Calculated properties

Calculations on RbMnTe2 [I-4m2] with r2SCAN+rVV10 yield a max. atomic moment of 4.13 μB, a saturation magnetic polarisation J_s of 0.34 T, a magnitude of the spin polarization at the Fermi level of 100 % and a min(E_non-FM) − E_FM of 30 meV per magnetic atom.
With DFT (r2SCAN), we obtain for Zr2MnCo4Sn [R-3m] a formation energy of -0.34 eV/atom.
Calculations on VCuB [Pnma, no. 62] (no spin) with DFT (r2SCAN) yield an average volume per atom of 9.8 Å³ per atom.
With DFT-PBE, we obtain for Rb2AuAs [Cmcm, no. 63] an average volume per atom of 34.5 Å³ per atom.